Calculated properties

| Compound | Symmetry | Functional | Result |
|---|---|---|---|
| Al12Zn4Ca14O35 | No. 196 | r2SCAN meta-GGA | electron density of states mass 1.3 m_e; effective density of conduction states at 300 K 3.8e+19 per cm³; distance to the next conduction band 0.39 eV; hole mass 0.78 m_e; hole density of states mass 3.2 m_e; effective density of valence states at 300 K 1.4e+20 per cm³ |
| CdPb2SrF8 | No. 47 | r2SCAN meta-GGA | r2SCAN gap without the coupling 4.15 eV |